According to rev-vdW-DF2//r²SCAN+rVV10, the reaction Ru(cymene)(chd) → Ru(cymene)* + chd* (Ru(cymene)(chd) = (1,3-cyclohexadiene)(p-cymene)ruthenium) at a full inhibitor layer of acetylacetone (enol) (bound by Hacac → C5H7O2* + ½ H2; 3.4 per nm²), less one molecule per cell, on bare (100) face of TiN (1.78 nm² cell) (remark: not checked against measurements; from a constrained structure, not a true saddle; its electronic state is in doubt) has an energy barrier with respect to the adsorbed state of 5.17 eV.
According to r²SCAN+rVV10, the reaction O-H* + InCp → O-In* + CpH (InCp = (cyclopentadienyl)indium) on amorphous HfO2 with 6.7×10¹⁴ OH/cm² (1.19 nm² cell) (remark: this method missed its lab check on barriers; one patch of a glass that a learned potential made) has an energy barrier with respect to the adsorbed state of 0.76 eV and a transition-state energy relative to the separated reactants of -0.10 eV.
According to optB88-vdW//r²SCAN+rVV10, the reaction Hf(MeCp)2Me(OMe) → Hf(MeCp)2(OMe)* + Me* (opening one of the surface's Si-O bonds; Hf(MeCp)2Me(OMe) = methoxo(methyl)bis(methylcyclopentadienyl)hafnium) on dried amorphous SiO2, with strained, exposed Si and 1.4 free OH per nm² (1.45 nm² cell) (remark: r2SCAN+rVV10 missed its lab check on barriers; a higher saddle may lie on the way; one patch of a glass that a learned potential made; the slab has a lower form) has an energy barrier with respect to the adsorbed state of 0.95 eV and a transition-state energy relative to the separated reactants of -1.31 eV.